Computed values

formula; space group; system; method; remark; result
TiPt₂Se₃Te₃; P3m1; in the unit cell of HfPt₂Se₃Te₃; rVV10; without LO-TO splitting; top optical phonon 244 cm⁻¹
Rb3KS2; P-4m2; -; LDA; -; computed band gap 1.73 eV
Zn3AsCl3; Pm; -; PBEsol; doubtful; static permittivity 8.8
LaYO3; P-6m2; -; PBEsol; -; volume 20.2 Å³ per atom
FrCs₃At₄; Im3̄m; -; r2SCAN; -; mean electron mass 0.24 electron masses
Zn5Se4Te; I-4m2; -2% biaxial strain in the (100) plane; HSEsol; -; volume 22.8 Å³ per atom
AlNbO₄; P2/c; (100)-plane biaxial strain: -2%; PBEsol; -; "energy relative to the unstrained cell 6.609 meV/atom; mean in-plane stress, positive in tension -5.074 GPa"
InTiZnGa; Pmmm; -; PET-MAD-S 1.6 (machine-learned potential); -; volume 16.9 Å³ per atom
LuSi₂; I4₁/amd; -; MS0; -; density of states within about 0.2 eV of the Fermi level 0.323 states/eV per atom
MoP₂; Cmc2₁; uniaxially strained by -1.5% along [100]; PET-OMat-S (machine-learned potential); -; lowest optical phonon at the zone centre (negative if imaginary) 179.8 cm⁻¹
YNi₃Cu₂; P6/mmm; -; LDA; -; energy of formation -0.30 eV per atom
In₅As₃S₂O; Pmm2; -; SOGGA; -; volume 27.4 Å³ per atom